Calculations on Nb3Ta3C2N4 (Pmm2) (2 + 2 superlattice) with LDA yield a calculated band gap of 0.00 eV.

Calculations on AlGa2InP4 (Pm) with PBE yield a hole mass (harmonic mean over directions) of 0.240 m_e.

Calculations on SnPbSi2CGe3 (Pm) (2 + 2 superlattice) with MACE-MPA-0 (machine-learned potential) yield a bulk modulus of 49 GPa.

Calculations on Sc2YN3 (P-3m1) with MACE-MPA-0 (machine-learned potential) yield a volume of 12.6 Å³ per atom.